At the r²SCAN level, alpha-MnS in Fm-3m shows a formation enthalpy of -1.08 eV/atom. As measured, MnS (Fm-3m) has a formation enthalpy of -51.2 kcal/mol, or -1.11 eV/atom (α, 298 K). According to r²SCAN, gamma2-Cr5Al8 has a formation enthalpy of -0.05 eV/atom. When Cr5Al8 (R3m) is measured, the formation enthalpy is -197 kJ/mol (γ2).